NdMoBO6 (space group P21/c) / DFT (r2SCAN) (remark: 4f levels left out) / gap slope with pressure: -66.3 meV/GPa / calculated gap slope with log volume: 5.28 eV / hydrostatic bulk modulus: 79.6 GPa